[GFN1-xTB (tight binding)] WMoS2Se2 (Pm), +1.5% biaxial strain in the (001) plane: volume = 19 Å³/atom
[PBEsol] orthorhombic WNb6 (Fmmm), -1.2% uniaxial deformation along [100]: volume = 17 Å³/atom